Compound, Space group, Case, expt., Method, Remark, Result
Sc6Si2C(111) surface, "Fm-3m, no. 225", 20.0 Å thick film, -, HSE12s, -, E_vac − E_F 3.77 eV
BiZn2SbN4, "Pmn21, no. 31", -, -, DFT (LDA), doubtful: it includes the strain energy of another functional's geometry, ΔH_f 0.00 eV per atom
Sc2Ge(001) surface, "P4/nmm, no. 129", 7.4 Å thick film, -, DFT (r2SCAN), -, γ_surf 0.98 J/m^2
MnZr10Sb5, "C2, no. 5", "neutral V_Sb defect (next to 10 Zr), 32-atom supercell", -, DFT (r2SCAN), -, D(E) averaged from about 0.4 eV below to about 0.4 eV above E_F 0.820 states/eV per atom; degree of spin polarisation around E_F 5.07 %; cell spin magnetic moment 5.266 μB; largest local magnetic moment (spin contribution) 3.647 μB
PtV4, "R-3m, no. 166", -, -, TASK, -, D(E) averaged from about 0.2 eV below to about 0.2 eV above E_F 0.869 states/eV per atom
ordered Ta0.875Nb0.125N, "C2, no. 5", "P_N defect (site 4 of 4), 1 in every 24 substituted", -, MACE-MPA-0 (machine-learned potential), -, substitution energy E_sub 2.97 eV
CrB-type manganese monoboride(001) surface, -, 4.4 Å thick film, "bulk MnB (Pnma): band gap = 0 eV (a metal, no gap)", HSEsol, -, calculated bandgap 0.00 eV
ordered BaRuAs0.25P0.75, "I4mm, no. 107", -, -, BEEF-vdW, -, D(E) averaged from about 0.4 eV below to about 0.4 eV above E_F 0.617 states/eV per atom
4Hb-tantalum diselenide, "P63/mmc, no. 194", "Te_Se defect (site 1 of 2), 1 in every 24 substituted", -, BEEF-vdW, doubtful: it includes the strain energy of another functional's geometry, substitution energy E_sub 0.76 eV
AlMo(100) surface, "P4/nmm, no. 129", 9.6 Å thick film, -, r2SCAN+SOC, -, D(E) averaged from about 0.2 eV below to about 0.2 eV above E_F 0.735 states/eV per atom
In5Te2SeS2, R-3m, -, -, DFT (r2SCAN), -, lattice constant a 4.164 angstrom; lattice parameter c 52.66 angstrom; ρ 6.126 g/cm³; nearest-neighbor distance averaged over all atoms 2.905 angstrom; minimum interatomic distance 2.761 angstrom
ordered HfSn0.5Ge0.5O4, "Cmm2, no. 35", "Pb_Sn defect, 1 in every 4 substituted", -, GAM, -, substitution energy E_sub 2.75 eV